DFT results

r²SCAN+rVV10 predicts that Ag1 Cs1 Rb1 Sb1 in Ama2 has an electron mass (along a) of 0.41 m_e, an electron mass (along c) of 0.62 m_e and an electron mass (along b) of 1.0 m_e.